DFT results

The band of the Mo-O stretch of O bonded to Mo (one mode per cell) at the reacting site after the step O-H* + O-MoOCl3* → (O)2MoOCl2* + HCl (earlier: MoOCl4 binds at O-H and loses Cl as HCl) on amorphous SiO2 with a surface OH density of 4.1 nm⁻² (lateral cell size 1.5 nm²) was studied in PBEsol (remark: such values missed their lab check in r2SCAN+rVV10; one small patch, and a learned potential made the glass; another conformer than in r2SCAN+rVV10; the product may have lower forms), where its ω_harm equals 1042 cm-1.